DFT results

compound  system  method  Wiberg bond order (WBO) of the scandium–oxygen bond to the leaving group  IAO-derived charge of the scandium center [e]  q_IAO(leaving O) [e]
first intermediate in the aqueous cleavage of the Sc-O bond of Sc(OH)2(H2O)-OSi(OH)3 (a cluster model of a silicate of Sc) by H3PO4  3 further explicit waters, etchant at 1 mol/L, a path on which the metal first binds the new group; at this point: with the bond whole and a new group other than water on the metal  ωB97M-V/SMD//B3LYP-D4  0.74  1.37  -0.97